{"compound": "Ga₃Se₂S", "space_group": "Cm", "system": "2D slab, 2 layers thick", "method": "PBE+D3(BJ)", "cleaving energy [J m-2]": 0.3}
{"compound": "InSbSe₃", "space_group": "R3m", "system": "2D slab, layer number N = 1", "method": "PBEsol+D3(BJ)", "remark": "doubtful", "ionization potential (IP) [eV]": 5.7}
{"compound": "InGa5S6", "system": "sheet", "method": "GGA-PBEsol", "remark": "doubtful", "ionization potential (IP) [eV]": 6.3}
{"compound": "hcp Pd", "system": "(0001) surface plane, film thickness 13.9 Å", "experiment": "Pd (fcc, Fm-3m): mean surface energy = 2.1 J/m²", "method": "MEAM (force field)", "E_surf [J m-2]": 1.4}
{"compound": "rutile-type MnF₂", "system": "(001) surface plane, film thickness 8.3 Å", "method": "WC", "remark": "not the ground state; doubtful: it includes the strain energy of another functional's geometry", "E_surf [J m-2]": 0.6}
{"compound": "Ga₂Al₃As₃Sb₂", "space_group": "P1", "system": "neutral Al on the Sb site (Al_Sb) (next to 4 Ga), supercell size: 30 atoms", "method": "GGA-PBEsol", "average outward displacement of the defect's nearest neighbors [Å]": -0.125, "largest atomic shift in the host crystal [Å]": 0.153}
{"compound": "NbSiC₂", "space_group": "R3m", "system": "(11-20) surface plane, film thickness 8.0 Å", "method": "AM05", "work function φ [eV]": 3.8}
{"compound": "alpha-SnSe", "space_group": "Pnma", "system": "2D slab, 3 layers thick", "method": "rev-vdW-DF2", "remark": "doubtful", "hole conductivity effective mass (directional harmonic mean) [m_0]": 0.216}